First-principles data

Compound; Space group; System; Method; Remark; ΔE_f [eV]
IrPd3Al4; R3; neutral Ir vacancy, 32-atom cell, from the pure elements; DFT (LDA); doubtful: it includes the strain energy of another functional's geometry; 2.27